Simulation summary

a-SiO2 (4.1 OH/nm²), C atom (in C7H18NSi, which has no bond to the surface; bonded to 3 H and Si; one of 3 alike) of reacted trimethyl(pyrrolidino)silane (turned into C7H18NSi (with H from the slab, with no bond to the surface)), adsorption density 0.69 nm⁻² by PBEsol ΔSCF on r2SCAN+rVV10 geometries (remark: not checked against measurements; one small patch, and a learned potential made the glass; the surface is metastable, as it has a lower form; other products may be lower) → core-level C 1s binding-energy shift (relative to C bonded to 3 H and Si in gaseous SiMe3(NC4H8)) 0.85 eV
gaseous SiMe2(nBu), name: butyldimethylsilicon by binary-encounter-Bethe (BEB) theory on Hartree-Fock orbitals with an ωB97M-V threshold (remark: not checked against measurements) → σ_ion (total, electron impact, 8 eV) 0.254 Å², σ_ion (total, electron impact, 10 eV) 0.690 Å², σ_ion (total, electron impact, 12 eV) 1.17 Å², σ_ion (total, electron impact, 15 eV) 2.83 Å², σ_ion (total, electron impact, 20 eV) 7.41 Å², σ_ion (total, electron impact, 30 eV) 14.0 Å²
Sn(NH2)3⁺ formation from gas-phase SnF(NH2)3 (e⁻ + SnF(NH2)3 → Sn(NH2)3⁺ + F + 2e⁻) by CCSD(T)//ωB97X-D3(BJ) (remark: not checked against measurements; a structure keeps a stray imaginary mode) → reaction threshold energy from thermochemistry at 0 K 11.70 eV
reaction Ga(CH3)3(g) + SiHCl3(g) → Ga(SiCl3)(CH3)2(g) + CH4(g) by ωB97X-D3(BJ) → entropy change from separated reactants to the transition state on the singlet potential energy surface at 298 K and 1 bar -161.6 J/(mol K), ZPE contribution to ΔH‡ relative to the separated reactants on the singlet surface 0.2 kJ mol⁻¹
ZrO2 in the monoclinic P21/c phase with cation-site fractions of 12.5% Y and 6.25% Ge and a compensating O-site vacancy fraction of 3.12%, no applied stress, one SQS realization with cell contents Zr26Y4Ge2O62 by PBEsol (remark: not checked against measurements) → mean optical dielectric constant 5.04
cubic Ge (germanium) (Fd-3m), one-dimensional strain normal to (100), laterally clamped by PBEsol → true stress at 18% tensile strain 14.0 GPa, true stress at 21% tensile strain 15.0 GPa, true stress at 24% tensile strain 15.9 GPa, true stress at 27% tensile strain 16.4 GPa, true stress at 30% tensile strain 16.5 GPa, true stress at 33% tensile strain 16.4 GPa
amorphous phase of In-Ga-Zn-O with 4:2:3 cation stoichiometry, O atom (bonded to 1 In, 1 Ga and 1 Zn at 1.95 to 2.07 Å), defect-free quenched configuration #6 by HSE06 on r2SCAN geometries (remark: such values missed their lab check; a learned potential made the glass) → ¹⁷O quadrupole coupling constant (C_Q) 3.66 MHz
intermediate in the aqueous cleavage of the Si-O bond of Si(OH)F2-OSiH3 (a cluster model of SiO2) by OH⁻ with N(CH3)4⁺, 3 further explicit waters, etchant at 1 mol/L, its parts already together, associative path; at this point: adduct by B3LYP-D4/C-PCM → silicon–oxygen separation along the bond to the leaving group 1.664 Å
orthorhombic HfO2 (hafnium(IV) oxide) (Pca21), Se_O defect, lattice site of multiplicity 4 and Wyckoff letter a, bonded to 3 Hf and 1 O, bond lengths averaging 2.21 Å by r2SCAN with HSE06 band edges (remark: such peaks were too low in GaN) → PL band maximum ħω_max for radiative capture of a CBM electron in charge state +2 1.51 eV
dissociative electron attachment to gas-phase FeI(CO) yielding Fe(CO)⁻ + I by r2SCAN-D4//ωB97X-D3(BJ) (remark: not checked against measurements) → reaction threshold energy from thermochemistry at 0 K 2.75 eV
hydrogenated a-SiCN containing 21 atom % H (Si46N32C26H28 supercell), one HF molecule, bottleneck of one supercell, Si9C4N5 ring, centered 1.35 Å from the nearest atom of the pristine host, shortest guest–host distance 1.80 Å for H···H by r2SCAN on r2SCAN+rVV10 geometries (remark: not checked against measurements; the glass is a bond-switching model; for the intact gas, which may also react with the glass) → permeation energy barrier ΔE_perm (top of the easiest pathway through the glass, with the free gas as zero) 1.05 eV, E_a for diffusion (highest transition state on the easiest route through the glass vs. the most stable site) 1.65 eV
Ti(C5Me5)(OMe)3 adsorbed on hydroxylated α-Al2O3(0001), with 15.3 bridging OH per nm², adsorbed as the whole molecule, 0.73 per square nanometre by r2SCAN+rVV10 → surface deformation energy 0.05 eV, ΔE_def of the adsorbate 0.07 eV, adsorbate-surface interaction energy E_int at the adsorbed geometry -1.23 eV, non-local van der Waals contribution to the adsorption energy -0.67 eV
*H2O + *Cl → *HCl + *OH on Mo(111) by harmonic transition-state theory on rev-vdW-DF2 (remark: this method missed its lab check on barriers; freeing the products takes more than this barrier; a lower minimum lies just before the saddle; only an estimate, as no saddle converged; a reactant or product has no intact minimum) → log10 of the forward reaction rate per site in s⁻¹ at unit coverages and 200 °C -0.9, log10 of the forward reaction rate per site in s⁻¹ at unit coverages and 300 °C 1.7, log10 of the forward reaction rate per site in s⁻¹ at unit coverages and 400 °C 3.5
a shorted capacitor of polar (Pca21) HfO2 (111) between W-ended WN(0001) electrodes, 6 cation planes thick, NiAs-type WN strained to fit the film, abrupt single-domain model, polarization counted from cubic fluorite by RPBE on r2SCAN+rVV10 geometries (remark: not checked against measurements; the electrode is strained by up to 5.0%) → out-of-plane electric field in the film (negative when opposite to the polarization) 4.5 MV/cm
orthorhombic Ru2Si (Pnma) by TASK (remark: not checked against measurements) → ballistic conductance per unit area across the (001) plane 0.558 ×10¹⁵ S/m², ballistic conductance per unit area across the (100) plane 0.499 ×10¹⁵ S/m², ballistic conductance per unit area across the (010) plane 0.758 ×10¹⁵ S/m², ballistic conductance per unit area across the (110) plane 0.658 ×10¹⁵ S/m², ballistic conductance per unit area across the (101) plane 0.552 ×10¹⁵ S/m², ballistic conductance per unit area across the (011) plane 0.702 ×10¹⁵ S/m²
the gas-phase ion-pair formation e⁻ + Mo(NtBu)H → Mo(NtBu)⁺ + H⁻ + e⁻ by B2GP-PLYP-D3(BJ)//ωB97X-D3(BJ) (remark: not checked against measurements; spin-contaminated) → reaction threshold energy from thermochemistry at 0 K 8.41 eV
NiSi (Pnma), free-standing 0.43 nm diameter [010] nanowire, 4 atoms per repeat, as Ni2Si2, 300 K, current along the wire by r²SCAN (remark: not checked against measurements) → conductance in the ballistic limit (Fermi energy shifted by -0.2 eV) 1.44 G₀, conductance in the ballistic limit (Fermi energy shifted by -0.1 eV) 0.101 G₀, conductance in the ballistic limit (Fermi energy shifted by +0.1 eV) 0.112 G₀, conductance in the ballistic limit (Fermi energy shifted by +0.2 eV) 1.59 G₀
indium gallium zinc oxide (InGaZnO4) (P2/m, monoclinic), gallium-site technetium, with its cations ordered, in its lowest form at each charge by HSE06 (remark: the supercell may bias an open shell's anisotropy; not checked against measurements) → change in defect formation energy at -1.5% volumetric strain under hydrostatic deformation, charge state +2, Fermi level at the VBM 159 meV, change in defect formation energy at +1.5% volumetric strain under hydrostatic deformation, charge state +2, Fermi level at the VBM -153 meV, strain-induced shift in formation energy under -2% in-plane biaxial strain on (001), q = +2, E_F = E_VBM -132 meV, strain-induced shift in formation energy under +2% in-plane biaxial strain on (001), q = +2, E_F = E_VBM 119 meV, ΔE^f (q = +2, E_F = E_v, σ ∥ [100], ε = -1%) -2 meV, ΔE^f (q = +2, E_F = E_v, σ ∥ [100], ε = +1%) -1 meV
4H-SiC substrate with its polar faces covered by nitrided SiO2, C atom (bonded to 1 H at 1.10 Å and 3 Si at 1.92 to 1.96 Å; bonded to the added H; 3.9 Å into the 4H-SiC from the interface at the Si face (0001) of 4H-SiC) at interstitial H (charge +1; 4.5 Å into the 4H-SiC from the interface at the Si face (0001) of 4H-SiC) in a stack by r2SCAN ΔSCF on HSE06 geometries (remark: atoms' shifts narrowly missed their lab check; one small model of the interface) → C 1s core-level shift relative to the same atom in the defect-free structure 1.78 eV
the reaction Cu(cyclo[CCH2CH2CHCHCH2CH2CH])(hfac)* → Cu(hfac)* + cyclo[CCH2CH2CHCHCH2CH2CH]* on Al-terminated θ-CuAl2(001), hfac: hexafluoroacetylacetonate by rev-vdW-DF2 (remark: the saddle has no imaginary mode on a rigid slab) → length of the breaking Cu-C bond in the transition state 2.50 Å, q_ads(TS), net Bader charge -3.53 e, zero-point energy contribution to the forward activation barrier -0.03 eV
Hf on the Ti site at the 180° ferroelectric domain wall on the (100) plane in tetragonal BaTiO3, a and b constrained to SrTiO3 substrate values, total defect charge q = 0, defect at x, y, z = (0.5, 0.5, 0.5) in the non-polar parent phase cell, one per 65 Å² of wall area by r2SCAN+rVV10 → shortest bond distance around Hf at the energetically preferred domain-wall site 2.03 Å, Hf Bader charge at the energetically favoured wall site 2.64 e, shortest Hf bond length in the preferred domain 2.03 Å, Bader atomic charge of Hf in the domain where it is most stable 2.64 e
CF on Co(0001) by RPBE//rev-vdW-DF2 (remark: the same calculation in rev-vdW-DF2 missed its lab check) → formation energy referenced to gas-phase CH4, HF and H2 2.13 eV
tetragonal (P42/nmc) HfO2 with Ca on 6.25% of the cation sites and compensating vacancies on 3.12% of the O sites, stress-free, one quasi-random Hf30Ca2O62 cell by r2SCAN+rVV10 (remark: not checked against measurements; the tetragonal cell is distorted, and is tetragonal only on average) → mean optical dielectric constant 4.63
Mn at the Σ7 (321)[-111] symmetric tilt grain boundary in fcc Rh, substituting for Rh 0.5 Å from the boundary plane, one solute atom per 0.81 nm² by r²SCAN (remark: this method missed its lab check) → ΔE_seg (bulk Rh substitutional reference, negative = exothermic segregation) 0.03 eV
rhombohedral Pd15P2 (R-3), r2SCAN-relaxed structure by LAK → ballistic conductance per unit area across the (0001) plane 0.318 ×10¹⁵ S/m², ballistic conductance per unit area across the (10-10) plane 0.333 ×10¹⁵ S/m², ballistic conductance per unit area across the (11-20) plane 0.333 ×10¹⁵ S/m², ballistic conductance per unit area across the (10-11) plane 0.329 ×10¹⁵ S/m²
AuAl2 (Fm-3m), Au on Al's site by r²SCAN → relaxation volume in a 96-site supercell 4.2 Å^3, net atomic charge of antisite Au from Bader analysis -0.72 e
otherwise H-terminated Si(110), band of the Si-H stretch of SiH3 bonded to Ge (2 modes per cell) at the reacting site after the step SiH4(g) → SiH3* + H* (at two bonded surface atoms (bare Ge and bare Ge)), slab model with a cell area of 1.3 nm² by r2SCAN+rVV10 (remark: the product may have lower forms) → harmonic wave number of the lowest-energy mode in the band 2197 cm⁻¹, maximum harmonic wavenumber among the band's modes 2214 cm⁻¹, harmonic frequency ω seen with the IR field perpendicular to the surface plane 2197 cm⁻¹, ν̃_harm for in-plane polarised light 2213 cm⁻¹
scandium-doped wurtzite AlN, 33.3% of cation sites, column-ordered along the c direction, fully relaxed Al32Sc16N48 supercell by PBEsol → longitudinal wave velocity along the c axis at constant electric displacement 8.70 km/s
rutile tin(IV) oxide (P42/mnm), H_O defect by HSE06 (remark: a further charge may be stable; this method missed its lab check) → most positive thermodynamically stable charge state 1 e, lowest stable defect charge state 0.00 e
polar orthorhombic (Pca21) Hf0.75Zr0.25O2 with Sr on 6.25% of the cation sites and compensating vacancies on 3.12% of the O sites, stress-free, one quasi-random Hf23Zr7Sr2O62 cell by r2SCAN+rVV10 → effective CN of O 3.3, average bond length l_av of O 2.130 Å
aqueous cleavage of the Si-O bond of Si(CH=CH2)(OH)2-OSiH3 (a cluster model of a low-k film or a silane's monolayer) by water (helped by H3PO4), 1 M etchant, 3 more waters treated explicitly, associative channel by ωB97M-V/SMD//B3LYP-D4 (remark: this method missed its lab check) → in vacuo electronic energy contribution to the free energy of activation at 25 °C -53.3 kJ mol⁻¹, continuum solvation component of the Gibbs free energy barrier at 25 °C 69.8 kJ mol⁻¹, vibrational zero-point term in the activation Gibbs energy at T = 25 °C 7.5 kJ mol⁻¹, thermal enthalpy part of the Gibbs energy barrier at 25 °C -8.4 kJ mol⁻¹, −TΔS‡ at 25 °C 74.8 kJ mol⁻¹
isolated neutral Mn–Sb atom pair, state: lowest found, energy reference: free atoms by scalar-relativistic MP2 (remark: not checked against measurements) → interaction energy at a separation of 2.4 Å -0.063 eV